Calculations on an In atom (bonded to 6 O; 2.82 Å from the defect) at interstitial H (charge +1; as a hydroxyl; nearest metals In at 2.6 Å, In at 2.7 Å, In at 2.8 Å, In at 2.9 Å and In at 2.9 Å) in amorphous In2O3 with r²SCAN (remark: such values missed their lab check, which had only other elements; a learned potential made the glass) yield a quadrupole coupling C_Q of ¹¹⁵In of 186 MHz and a field-gradient asymmetry η of 0.77.
With r2SCAN with semicore states, we obtain for an In atom (bonded to 5 O at 2.05 to 2.44 Å) in non-crystalline In–Ga–Zn oxide with [In]:[Ga]:[Zn] = 1:4:1 (defect-free, quenched sample 7) (remark: such values missed their lab check, which had only other elements; a learned potential made the glass) a quadrupole coupling C_Q of ¹¹⁵In of -310 MHz.
Calculations on an In atom (with a share of the trapped electrons; neighbours O at 2.18, 2.22, 2.37, 2.38 and 2.52 Å; nearest metal Ga at 2.72 Å; 3.42 Å from the defect) at an O vacancy holding one H (charge -1; as H on metal; the missing O was bonded to 2 In and 1 Ga; nearest metals Ga at 1.9 Å, In at 2.1 Å, In at 2.3 Å, In at 3.2 Å and Ga at 3.3 Å) in amorphous In-Ga oxide (In:Ga = 2:1) with r²SCAN (remark: such values missed their lab check, which had only other elements; a learned potential made the glass; metals trap two of the electrons, and in HSE06 such forms are almost never as stable as charge +1) yield a quadrupole coupling C_Q of ¹¹⁵In of -281 MHz and a field-gradient asymmetry η of 0.63.
Calculations on an In atom (bonded to 5 O; 3.90 Å from the defect) at interstitial H (charge +1; as a hydroxyl; nearest metals Ga at 2.5 Å, In at 2.5 Å, Ga at 2.8 Å, Zn at 2.9 Å and In at 2.9 Å) in non-crystalline In–Ga–Zn oxide with [In]:[Ga]:[Zn] = 2:1:3 with HSE06 on r2SCAN geometries (remark: such values missed their lab check, which had only other elements; a learned potential made the glass) yield a quadrupole coupling C_Q of ¹¹⁵In of -162 MHz.
With LAK on r2SCAN geometries, we obtain for an In atom (bonded to 6 O; 3.64 Å from the defect) at an O vacancy (charge 0; the missing O was bonded to 1 In, 1 Ga and 1 Zn; nearest metals Zn at 2.1 Å, In at 2.3 Å, Ga at 2.5 Å, Ga at 2.6 Å and Zn at 3.2 Å) in amorphous In-Ga-Zn oxide (In:Ga:Zn = 3:2:1) (remark: such values missed their lab check, which had only other elements; a learned potential made the glass) a quadrupole coupling C_Q of ¹¹⁵In of 213 MHz.
Calculations on an In atom (bonded to 5 O; to 6 O without the defect; 2.46 Å from the defect) at an O vacancy (charge +2; the missing O was bonded to 2 In and 2 Zn; nearest metals Zn at 1.9 Å, In at 1.9 Å, Zn at 2.0 Å, In at 2.5 Å and Zn at 3.0 Å) in indium zinc oxide (amorphous, 1 In per 2 Zn) with LAK on r2SCAN geometries (remark: such values missed their lab check, which had only other elements; a learned potential made the glass) yield a quadrupole coupling C_Q of ¹¹⁵In of -193 MHz.
Calculations on an In atom (bonded to 6 O; 2.09 Å from the defect) at an O vacancy (charge +2; the missing O was bonded to 3 In; nearest metals In at 1.9 Å, In at 2.1 Å, In at 3.0 Å, In at 3.6 Å and In at 3.7 Å) in indium zinc oxide (amorphous, 5 In per 1 Zn) with r²SCAN (remark: such values missed their lab check, which had only other elements; a learned potential made the glass; includes a lasting rearrangement of the glass) yield a quadrupole coupling C_Q of ¹¹⁵In of 177 MHz and a field-gradient asymmetry η of 0.48.
Calculations on an In atom (bonded to 6 O; 2.95 Å from the defect) at interstitial H (charge -1; as H on metal; nearest metals Ga at 1.6 Å, In at 2.1 Å, Ga at 2.8 Å, Ga at 2.8 Å and Ga at 2.8 Å) in indium gallium oxide (amorphous, 1 In per 2 Ga) with HSE06 on r2SCAN geometries (remark: such values missed their lab check, which had only other elements; a learned potential made the glass; usually not the lowest form at this charge) yield a quadrupole coupling C_Q of ¹¹⁵In of -298 MHz.